DFT results

orthorhombic TiTa₂NbO₈ (space group Imm2) | PET-OMat-S (machine-learned potential) | minimum optical phonon frequency ω_min at the Γ point (imaginary modes negative): 48.97 cm-1
rhombohedral LaScAl₂O₆ (space group R32) | DFT-PBE | minimum optical phonon frequency ω_min at the Γ point (imaginary modes negative): -201.9 cm-1
hexagonal CuFe (space group P6̄m2) | EAM (force field) | minimum optical phonon frequency ω_min at the Γ point (imaginary modes negative): 88.07 cm-1
trigonal ordered Ge₀.₈₇₅Sn₀.₁₂₅ (space group P3m1), (0001) biaxial strain, ε_∥ = +3%, ε_⊥ = 0 | DFT-PBE | minimum optical phonon frequency ω_min at the Γ point (imaginary modes negative): 40.44 cm-1
monoclinic Cs₃La₃Si₂Cl₄ (space group Cc) | PET-OMat-S+D3(BJ) (machine-learned potential) | minimum optical phonon frequency ω_min at the Γ point (imaginary modes negative): 23.33 cm-1
ferroelectric orthorhombic zirconium(IV) oxide, -1% (001) biaxial strain | DFT-PBEsol | minimum optical phonon frequency ω_min at the Γ point (imaginary modes negative): 125.2 cm-1 | mean high-frequency relative permittivity: 5.524 | directionally averaged long-wavelength refractive index: 2.350; vs experiment: unstrained ZrO2 (phase not stated): electronic permittivity 4.8 (from refractive index squared), refractive index 2.2 (average index)
monoclinic ordered Sc₀.₇₅Al₀.₂₅N (space group C2/m), -0.8% (001) biaxial strain | DFT (r2SCAN) | minimum optical phonon frequency ω_min at the Γ point (imaginary modes negative): 183.6 cm-1
HfZrS4 (space group P4/nbm) | DFT-PBEsol | minimum optical phonon frequency ω_min at the Γ point (imaginary modes negative): -56.92 cm-1
rhombohedral WV₆N₇ (space group R3̄) | PET-OMat-S (machine-learned potential) | minimum optical phonon frequency ω_min at the Γ point (imaginary modes negative): -105.1 cm-1
rhombohedral ordered Hg₀.₅Zn₀.₅Se₀.₅Te₀.₅ (space group R3m), (0001) biaxial strain, ε_∥ = +2.4%, ε_⊥ = 0 | DFT-PBE | minimum optical phonon frequency ω_min at the Γ point (imaginary modes negative): 30.30 cm-1
trigonal ordered AlTe₀.₂₅Se₀.₂₅S₀.₅ (space group P3m1), (0001) biaxial strain, ε_∥ = +1.5%, ε_⊥ = 0 | SevenNet-l3i5+D3(BJ) (machine-learned potential) | minimum optical phonon frequency ω_min at the Γ point (imaginary modes negative): 19.44 cm-1
orthorhombic RhCu₃ (space group Cmmm), +0.75% (001) biaxial strain | DFT-PBEsol | minimum optical phonon frequency ω_min at the Γ point (imaginary modes negative): 86.76 cm-1
trigonal GaAlNP (space group P3m1), uniaxially strained by -1% along [112̄0] | MACE-MPA-0+D3(BJ) (machine-learned potential) | minimum optical phonon frequency ω_min at the Γ point (imaginary modes negative): 114.2 cm-1
cubic ordered Si₀.₂₅Ge₀.₇₅C (space group P4̄3m), uniaxially strained by +1% along [001] | DFT-PBEsol | minimum optical phonon frequency ω_min at the Γ point (imaginary modes negative): 209.5 cm-1 | mean high-frequency relative permittivity: 7.811 | directionally averaged long-wavelength refractive index: 2.795
alpha-dirhodium trioxide | DFT-PBEsol | minimum optical phonon frequency ω_min at the Γ point (imaginary modes negative): 195.1 cm-1
tungsten(IV) telluride, 2D sheet, biaxial strain ε_∥ = +2% | WC | minimum optical phonon frequency ω_min at the Γ point (imaginary modes negative): 118.8 cm-1
cubic Mg₂ZrO₄ (space group Fd3̄m) | rigid-ion Morse (force field) | minimum optical phonon frequency ω_min at the Γ point (imaginary modes negative): 143.7 cm-1
Fe2P-type barium dichloride, uniaxially strained by -2% along [0001] | DFT-PBEsol | minimum optical phonon frequency ω_min at the Γ point (imaginary modes negative): 47.88 cm-1 | mean high-frequency relative permittivity: 3.413
cubic VNiP (space group F4̄3m) | DFT-PBEsol | minimum optical phonon frequency ω_min at the Γ point (imaginary modes negative): 264.4 cm-1
cubic RbAgF₃ (space group Pm3̄m), [111] axis strained by +1%, remaining dimensions unchanged | DFT (LDA) | minimum optical phonon frequency ω_min at the Γ point (imaginary modes negative): 69.75 cm-1
tetragonal ordered HfSn₀.₅Si₀.₅O₄ (space group I4̄m2) | DFT-PBEsol | minimum optical phonon frequency ω_min at the Γ point (imaginary modes negative): 53.12 cm-1 | mean high-frequency relative permittivity: 4.378 | directionally averaged long-wavelength refractive index: 2.092 | birefringence (n_e − n_o): 0.128
tetragonal Ge₂InTaO₆ (space group P4/mmm) | MACE-MPA-0 (machine-learned potential) | minimum optical phonon frequency ω_min at the Γ point (imaginary modes negative): -292.4 cm-1
tetragonal TiTaNbN₃ (space group I4mm) | SevenNet-l3i5 (machine-learned potential) | minimum optical phonon frequency ω_min at the Γ point (imaginary modes negative): 80.97 cm-1
trigonal magnesium silicon nitride (space group P3m1), same cell size and shape as MgGeN₂ | DFT-PBEsol | minimum optical phonon frequency ω_min at the Γ point (imaginary modes negative): 213.2 cm-1